Task: estimate the HSE06 ΔSCF on r²SCAN+rVV10 geometries result for a surface Cu atom (bonded to O, and to I of the adsorbate; 0.6 Å below the adsorbate-free surface's top heavy atom; one of 2 alike) beside reacted SiH2I2 (split into H2ISi (on Cu and O) and I (on Cu)) on Cu2O(111) (clean surface) (θ = 0.81 nm⁻²) (remark: its lab check passed, but had no case like this; another termination may be more stable; the surface is metastable, as it has a lower form; includes a rearrangement of the slab; other products may be lower; less sure for a transition metal in a compound).
Answer: ΔBE(Cu 2p3/2) vs. the substrate peak 0.44 eV